* titanium indium carbide Ti9In4C6 [No. 194]: DFT (r2SCAN) theoretical band gap E_g 0.0 eV
* barium neodymium rhenium oxide Ba2NdReO6 [No. 12]: DFT (r2SCAN) (remark: 4f levels left out) theoretical band gap E_g 0.2 eV
* Cs2PdS [Cmcm]: hybrid DFT (HSE06) theoretical band gap E_g 1.4 eV
* cesium lithium copper telluride Cs2LiCuTe2 [No. 49]: HSE06+D3 theoretical band gap E_g 2.0 eV
* HfAs2O7 [No. 19]: hybrid DFT (HSE06) theoretical band gap E_g 6.0 eV
* KFe12Sb6 [P-31m]: DFT (r2SCAN) theoretical band gap E_g 0.0 eV
* Na3As [P63cm], start: r²SCAN: GW (G0W0 from r²SCAN) theoretical band gap E_g 1.2 eV
* Mg2Al2Te2S3 [No. 164]: hybrid DFT (HSE06) theoretical band gap E_g 3.0 eV
* Mg4InO4N [I4/m]: hybrid DFT (HSE06) theoretical band gap E_g 3.8 eV
* Bi8O13 [P1]: hybrid DFT (HSE06) theoretical band gap E_g 2.5 eV
* Mg3Ga10Ge3P16 [No. 218]: hybrid DFT (HSE06) theoretical band gap E_g 2.3 eV
* Y2Pd6B [R-3m]: DFT (r2SCAN) theoretical band gap E_g 0.0 eV
* lead lanthanum molybdenum oxide PbLa3Mo6O24 [No. 1]: r²SCANh theoretical band gap E_g 2.3 eV
* CuMg2InW4O16 [No. 13]: hybrid DFT (HSE06) theoretical band gap E_g 2.2 eV
* Sr15SiO16 [No. 160]: DFT (r2SCAN) theoretical band gap E_g 1.5 eV
* iron cobalt antimonide FeCoSb [No. 87]: DFT (r2SCAN) theoretical band gap E_g 0.0 eV